Calculated properties

When Ge2 Si2 Ta3 Te4 Zr1 [Fmm2] is calculated with SOGGA11 (remark: doubtful: it includes the strain energy of another functional's geometry), the energy of mixing from ZrTa3Si4Te4 and ZrTa3Ge4Te4 in the I4mm structure is 4.376 meV/atom.
We ran r2SCAN-L on Bi1 Tl1 [P4/mmm] and found that its volume is 32.6 Å³/atom.
When CsH2P [Amm2] is calculated with r2SCAN+D3(BJ), the volume is 21.7 Å³/atom.
When Cd1 Pb1 Se2 [R-3m] (uniaxial ε_[0001] = +2%, ε$_{⊥}$ = 0) is calculated with PET-MAD-S 1.6 (machine-learned potential), the energy relative to the unstrained cell is 2.734 meV/atom and the uniaxial stress, positive in tension is 1.662 GPa.
When ordered Ta$_{0.5}$Nb$_{0.5}$PtS$_{3}$Se [Cm] (-3% equibiaxial strain in (001)) is calculated with DFT (LDA), the density of states within about 0.4 eV of the Fermi level is 0.401 states/eV per atom.
We ran DFT-PBEsol on B32 lithium aluminide (+0.75% equibiaxial strain in (110)) and found that its resistivity at 300 K is 33.9 μΩ cm. Experimentally, unstrained LiAl (NaTl type, Fd-3m) has a resistivity of 10 μΩ cm (approximate value).
When TiSi3C4 [P-4m2] is calculated with DFT-HSE06, the theoretical band gap is 1.88 eV.
We ran r2SCAN+D3(BJ) on ytterbium oxychloride [R-3m] (at 2 gigapascals) and found that its density of states within about 0.2 eV of the Fermi level is 3.187 states/eV per atom.